## AlBN2 (space group Cm), (010) surface, 5.3 Å film
GGA-PBEsol results
surface energy: 1.9 J/m²

## cubic manganese selenide (MnSe) (space group No. 225), (001)-oriented surface, 10.2 Å slab
MACE-MPA-0 (machine-learned potential) results
surface energy: 0.2 J/m²

## MnP-type PdSi (space group Pnma), (010) surface, 8.7 Å film
PET-OMat-S (machine-learned potential) results
surface energy: 1.2 J/m²

## rhombohedral In$_{2}$Al$_{3}$P$_{4}$As (space group No. 160), (11$\bar{2}$0)-oriented surface, 6.0 Å slab
GGA-PBEsol results
surface energy: 0.8 J/m²

## LaSbTe (space group P4/nmm), (101) surface, 7.9 Å film
SevenNet-0 (machine-learned potential) results
surface energy: 0.5 J/m²

## δ′-niobium nitride, (11$\bar{2}$0)-oriented surface, 9.0 Å slab
PET-MAD-S 1.6 (machine-learned potential) results
surface energy: 2.6 J/m²

## tetragonal LaNiBP (space group No. 129), (100)-oriented surface, 8.1 Å slab
r²SCAN results
surface energy: 1.2 J/m²

## tetragonal ordered In$_{0.25}$Al$_{0.75}$As (space group No. 139), (100)-oriented surface, 5.4 Å slab
MACE-MPA-0 (machine-learned potential) results
surface energy: 0.2 J/m²

## orthorhombic tantalum pentoxide (Ta$_{2}$O$_{5}$) (space group No. 59), (010)-oriented surface, 6.5 Å slab
SevenNet-l3i5 (machine-learned potential) results
surface energy: 0.7 J/m²

## cubic rubidium bromide (RbBr) (space group No. 221), (110)-oriented surface, 5.6 Å slab
RPBE results
remark: doubtful: it includes the strain energy of another functional's geometry
surface energy: 0.0 J/m²

## L11 NiCu, (10$\bar{1}$0)-oriented surface, 4.3 Å slab
GGA-PBEsol results
surface energy: 2.3 J/m²

## orthorhombic Hg$_{3}$Se$_{2}$Te (space group No. 44), (010)-oriented surface, 13.6 Å slab
SevenNet-l3i5 (machine-learned potential) results
surface energy: 0.1 J/m²

## tetragonal ordered PbS$_{0.5}$Se$_{0.5}$ (space group No. 129), (100)-oriented surface, 6.4 Å slab
DFT-LDA results
surface energy: 0.7 J/m²

## SnSiO4 (space group Cmmm), (010) surface, 16.1 Å film
GGA-PBEsol results
surface energy: 1.3 J/m²

## cubic zinc oxide (ZnO) (space group No. 216), (110)-oriented surface, 11.3 Å slab
MACE-MPA-0+D3(BJ) (machine-learned potential) results
surface energy: 1.3 J/m²

## B2NP (space group R3m), (11-20) surface, 8.7 Å film
r²SCAN results
remark: doubtful: it includes the strain energy of another functional's geometry
surface energy: 0.4 J/m²

## orthorhombic VCoSi (space group No. 62), (100)-oriented surface, 5.9 Å slab
WC results
remark: doubtful: it includes the strain energy of another functional's geometry
surface energy: 3.5 J/m²

## Cu3Al4 (space group C2/m), (100) surface, 13.1 Å film
r²SCAN results
surface energy: 1.1 J/m²

## orthorhombic Si$_{2}$CGe (space group No. 31), (100)-oriented surface, 6.9 Å slab
WC results
remark: doubtful: it includes the strain energy of another functional's geometry
surface energy: 1.3 J/m²

## delafossite YCuO2 (space group R-3m), (11-20) surface, 5.3 Å film
GGA-PBEsol results
surface energy: 1.1 J/m²

## orthorhombic disilicon carbide (Si$_{2}$C) (space group No. 20), (010)-oriented surface, 7.3 Å slab
PET-OMAD-S (machine-learned potential) results
remark: doubtful: the cells may differ in a second way, such as a distortion that only some of them made, so their differences needn't come from the stated change
surface energy: 1.6 J/m²

## scheelite-type yttrium orthovanadate (space group No. 88), (001)-oriented surface, 5.6 Å slab
r²SCAN results
surface energy: 0.8 J/m²

## monoclinic tungsten diphosphide, (100)-oriented surface, 14.9 Å slab
PET-OMAD-S (machine-learned potential) results
surface energy: 1.7 J/m²

## Ga3AlPAs3 (space group R3m), (11-20) surface, 9.9 Å film
DFT-LDA results
remark: doubtful: it includes the strain energy of another functional's geometry
surface energy: 0.9 J/m²